Computed values

compound & symmetry & case & method & work function Φ [eV] \\
\hline
tetragonal CaPt$_{2}$AlSi(100) slab & P4/nmm, tetragonal & 8.3 Å film & r2SCAN+SOC & 3.98 \\